* amorphous InGaZnO4 of low density (5.53 g/cm³), O atom (neighbours In at 2.13 Å (which has 5 O), In at 2.17 Å (3 O), In at 2.24 Å (5 O), In at 2.62 Å (6 O); 2.59 Å from the defect) at an O vacancy holding one H (charge 0; as H on metal; the missing O was bonded to 2 In and 1 Zn; nearest metals Zn at 1.9 Å, In at 2.2 Å, In at 2.2 Å, In at 3.2 Å and Zn at 3.2 Å): DFT-r2SCAN (remark: not checked against measurements; a learned potential made the glass; it may ionize in a larger cell; this form is never the stable one in HSE06) ¹⁷O Fermi contact term -49.4 MHz, smallest-magnitude principal component of the oxygen-17 hyperfine interaction -39.3 MHz, ¹⁷O hyperfine coupling A<sub>yy</sub> (intermediate-magnitude principal value) -39.4 MHz, oxygen-17 principal hyperfine parameter A of largest magnitude -69.4 MHz
* Ga-substitutional Sb in freestanding ML GaS: rev-vdW-DF2 (remark: such values missed their lab check) (+2/+1) charge transition level above the VBM -0.04 eV, (+2/+1) charge transition level below the CBM 2.47 eV, absolute (+2/+1) transition level (vacuum level = 0) -6.49 eV, (+1/0) charge transition level above the VBM 0.53 eV, (+1/0) charge transition level below the CBM 1.90 eV, absolute (+1/0) transition level (vacuum level = 0) -5.92 eV
* the gas-phase reaction Zn(N(CH3)2)(C2H5) → Zn(N(CH3)2) + C2H5: r2SCAN+rVV10//PBE0-D3(BJ) (remark: not checked against measurements) ΔH<sub>r</sub>(T = 298 K) 264.4 kJ/mol
* zinc(II) oxide, substitutional Si on the Zn site, most stable configuration of each charge state: DFT-r2SCAN (remark: not checked against measurements) defect relaxation volume in charge state +2 at E<sub>F</sub> = E<sub>VBM</sub> 2.0 Å³, ΔV<sub>rel</sub> (q = +2, E<sub>F</sub> = E<sub>C</sub>) 5.3 Å³, strain derivative of the defect formation energy, dE_f/dε, for biaxial tension in the (001) plane, q = +2, E<sub>F</sub> at the VBM -42 meV/%, slope of defect formation energy vs. tensile strain, uniaxial stress along [100], charge +2, Fermi level at the valence band edge -11 meV/%
* Sc + Cs system (two neutral atoms in free space), lowest state found, impact parameter b = 0, vs. E<sub>cm</sub>: scalar-relativistic PBE0 (remark: not checked against measurements) minimum internuclear distance at a collision energy of 1000 eV 0.613 Å, minimum internuclear distance at a collision energy of 3000 eV 0.4263 Å
* reaction TiF4* + Al* → TiF3* + AlF* on Al-terminated γ-TiAl(110): rev-vdW-DF2 (remark: this method puts whole depositions too far uphill) ΔE of reaction with adsorbates at infinite separation 0.04 eV
* aqueous cleavage of the Si-H bond of Si(BH3⁻)(SiH3)(OH)-H (a cluster model of silicon with boron) by water, pure water, 3 explicit water molecules added, direct reaction, no adduct formed: DLPNO-CCSD(T)/CBS//B3LYP-D4 plus ωB97M-V/SMD solvation (remark: this method missed its lab check) ΔG‡ at 25 °C (maximum rise in G from the reactants or any prior minimum) 163.7 kJ/mol, log10 of the Eyring rate constant per bond (s⁻¹) in pure water at 25 °C -15.9
* aqueous [CdF(OH)(H2O)3], trigonal bipyramidal, singlet: B3LYP-D4/C-PCM with 12 explicit outer waters average first-shell Cd–F distance 2.207 Å, mean Cd–OH bond distance 2.166 Å, average Cd–OH₂ bond length 2.353 Å, number of H-bonds donated to outer-shell waters 7, H-bond count with outer waters (solute as acceptor) 6
* Pca2₁ ZrO<sub>2</sub> with 6.25% Fe on cation sites, compensated by vacancies on 1.56% of O sites, stress-free, Zr<sub>30</sub>Fe<sub>2</sub>O<sub>63</sub> SQS supercell, one configuration: DFT-PBEsol (remark: not checked against measurements) mean optical dielectric constant 5.68
* gaseous Hf(N(CH3)2)3(SiH3): ωB97X-D3(BJ) dipole moment 3.85 D
* the reaction CHCCHCHC* → CCHCHC* + CH* on Si-terminated NbSi2(10-12): harmonic transition-state theory on RPBE//rev-vdW-DF2 (remark: the saddle has no imaginary mode on a rigid slab; the barrier may be too low, as DFT didn't follow the whole path) log10 of the forward rate constant in s⁻¹ at 200 °C -2.5, log10 of the forward rate constant in s⁻¹ at 300 °C 0.2, log10 of the forward rate constant in s⁻¹ at 400 °C 2.1, log10 of the backward rate constant in site⁻¹ s⁻¹ at 300 °C and unit coverages -2.4
* the reaction SiHN(CH3)2* → N(CH3)2* + SiH* on Si-terminated TiSi(210) (axes b < c < a): RPBE//rev-vdW-DF2 (remark: not checked against measurements) ΔE of reaction with adsorbates at infinite separation 0.62 eV